At the r²SCAN level, a freestanding sheet of Hf₄S₄TeSe₃ shows an electron affinity of 4.94 eV. At the BEEF-vdW level, the (010) surface of Ba₂BiSbO₆ (C2/m, #12) (film 12.0 angstroms in thickness) shows an electron affinity of 3.61 eV. At the sX-LDA level, the (001) surface of GeSi₅ (P2/c, #13) (H-terminated 16.4 Å slab) (remark: doubtful: the cell's symmetry or starting geometry may have kept it from a lower structure) shows an electron affinity of 4.04 eV. According to PBEsol, the (10-10) surface of In₅AlAs₆ (P31m, #157) (film 19.1 angstroms in thickness) has an electron affinity of 4.31 eV. At the r2SCAN+rVV10 level, the (100) surface of Zn₂CdTe₃ (Cmc2₁, #36) (film 13.1 angstroms in thickness) shows an electron affinity of 3.41 eV. At the HSEsol level, the (001) surface of GaMoO₄F (P4/nmm, #129) (film 8.0 angstroms in thickness) shows an electron affinity of 4.65 eV. At the HISS level, a (101) film of RbIF (about 8 Å thick (on the ordered crystal's own axes), with K for the outermost Rb) shows an electron affinity of 2.44 eV. At the r²SCAN level, the (001) surface of SrCoGe₂O₆ (C2/c, #15) (film 7.9 angstroms in thickness) shows an electron affinity of 3.18 eV. At the PBEsol level, the (001) surface of NaScGe₂O₆ (C2/c, #15) (film 5.3 angstroms in thickness) shows an electron affinity of 3.84 eV. According to r²SCAN, the (11-20) surface of MgY2CoO6 (R-3) (10.8 Å film) has an electron affinity of 5.43 eV. At the BEEF-vdW level, the (100) surface of K2NaNbO4 (I-4) (14.3 Å film) shows an electron affinity of 2.83 eV. According to HSE06, the (110) surface of monoclinic wolframite ScNbO₄ (film 3.7 angstroms in thickness) has an electron affinity of 3.03 eV.